When the (100) surface plane of Ni₂Pt (space group C2/m) (3.9 Å film) is calculated with N12, the density of states N(E) averaged over approximately EF ± 0.2 eV is 1.708 states/eV per atom, the spin polarisation in the vicinity of the Fermi level is -78.14 % and the highest spin magnetic moment among all atomic sites is 0.837 Bohr magnetons.